Computed values

SrGe5 (Imma); r2SCAN; PDOS(E_F) of strontium 4d orbitals per eV per atom of Sr 0.18; PDOS(E_F) of germanium 4s orbitals per eV per atom of Ge 0.058; PDOS(E_F) of germanium 4p orbitals per eV per atom of Ge 0.19
VMoFe₂ (P4/mmm); r2SCAN; elastic modulus c11 271 GPa; elastic modulus c12 101 GPa; elastic modulus c13 126 GPa; elastic modulus c33 262 GPa; elastic modulus c44 97.0 GPa; elastic modulus c66 83.5 GPa
Na2PbGeCl6 (R3); r²SCAN+rVV10; E_f -1.54 eV/atom
C21H14N4 (P-1); r²SCAN+rVV10; volume 10.6 A^3/atom
Rb₂PtS₂ (Immm); r²SCAN+rVV10 shifted to the HSE06 gap; n (E ∥ a, λ = 589 nm) 2.72; n (E ∥ b, λ = 589 nm) 2.33; refractive index for 589 nm light polarised parallel to the c-axis 2.04
TaWN (P4/nmm); r2SCAN; bulk modulus K 340 GPa
Cs₂LiUCl₆ (Fm-3m); r²SCAN+U; absolute difference between majority- and minority-spin VBM energies 3.21 eV; onset of opposite-spin states above the bottom of the conduction band 0.55 eV
KCdBr2Cl (P21/m); HSE06; calculated electronic band gap 4.25 eV
LaNiRhGaSb (P4/nmm); r2SCAN; Ni quadrupolar coupling magnitude 2.17 MHz; highest NQR transition frequency for Ni 1.09 MHz; EFG V_zz (Rh) -2.49 ×10²¹ V/m²; EFG asymmetry parameter η at the Rh site 0.00; EFG V_zz (Ga) 6.26 ×10²¹ V/m²; EFG asymmetry parameter η at the Ga site 0.00
LiCu3TiS4 (P-43m); r2SCAN; EFG V_zz (S) -4.00 ×10²¹ V/m²; EFG asymmetry parameter η at the S site 0.00; S quadrupolar coupling magnitude 6.72 MHz; highest NQR transition frequency for S 3.36 MHz
Na₂CdFeCl₆ (P1); r²SCAN+U; energy above the hull (EAH) 29 meV per atom; ρ_calc 3.05 g/cm3
K₃Np₂VSe₆ (C2/m); HSE06; calculated minimum direct band gap 1.78 eV
Ba₃MnS₅ (I4/mcm); r²SCAN+rVV10; elastic modulus c11 69.4 GPa; elastic modulus c12 26.9 GPa; elastic modulus c13 33.7 GPa; elastic modulus c33 74.5 GPa; elastic modulus c44 28.7 GPa; elastic modulus c66 28.3 GPa
Co₅ZnAl₂B₂ (P4/mbm); r2SCAN; EFG V_zz (Zn) -0.86 ×10²¹ V/m²; EFG asymmetry parameter η at the Zn site 0.00; Zn quadrupolar coupling magnitude 2.55 MHz; highest NQR transition frequency for Zn 0.765 MHz; EFG V_zz (Al) 0.61 ×10²¹ V/m²; EFG asymmetry parameter η at the Al site 0.72
Au₄InSb (Cm); r2SCAN; bulk modulus K 87 GPa
Fr₄CuSi₂O₇ (P-1); r2SCAN; Cu-site μ_spin magnitude (incl. SOC) 0.61 μB
PmCmV₂O₈ (I-4m2); HSE06 (remark: 4f levels left out); calculated electronic band gap 4.13 eV
1T-niobium diselenide; r²SCAN+rVV10; PDOS(E_F) of niobium 4d orbitals per eV per atom of Nb 1.26; PDOS(E_F) of selenium 4p orbitals per eV per atom of Se 0.23
Sc3MgO (Cm); r2SCAN; ρ × λ (worst axis) 53.8 ×10⁻¹⁶ Ω m²; spin polarization of the current 19 %
calcium pyrovanadate (C2/m); r2SCAN; number of electrons in occupied 3d states per V atom 2.9; normalized first moment of the occupied V 3d projected density of states about the VBM -2.85 eV; number of electrons in occupied 2p states per O atom 4.9; normalized first moment of the occupied O 2p projected density of states about the VBM -1.74 eV
Ti2Ta2NbC5 (R3m); r2SCAN; Re(ε) at 633 nm 1.4; ε_2 at 633 nm 9.4
Zr₅C₄O (Immm); r2SCAN; interband imaginary permittivity ε″ at 0.5 eV 34; interband imaginary permittivity ε″ at 0.75 eV 22; interband imaginary permittivity ε″ at 1 eV 17; interband imaginary permittivity ε″ at 1.25 eV 12; interband imaginary permittivity ε″ at 1.5 eV 8.4; interband imaginary permittivity ε″ at 2 eV 5.3
K₃NS₂O₆·H₂O (P-1); r2SCAN; elastic modulus c44 17.6 GPa; elastic modulus c55 11.6 GPa; elastic modulus c66 12.5 GPa; elastic modulus c14 3.4 GPa; elastic modulus c15 -0.2 GPa; elastic modulus c16 3.1 GPa
MnF₃·3H₂O (P2₁/c); r²SCAN+U+rVV10; energy above the hull (EAH) 0.0 meV per atom; ρ_calc 2.29 g/cm3; vs observed: MnF3(H2O)3 (NiSnCl6(H2O)6 (I6_1) type, R-3): density = 2.114 g/cm³ (powder, X-ray density)